Computed values

compound, symmetry, case, method, result
PbZnSSe, No. 166, -, DFT (PBEsol), ΔH_f -0.45 eV/atom
Co4Ag, No. 166, cell parameters taken from Co4Cu, hybrid DFT (HSE06), density of states N(E) averaged over approximately E_F ± 0.2 eV 0.393 states/eV per atom; spin polarization near the Fermi level -53.13 %; maximum local spin moment 2.013 μB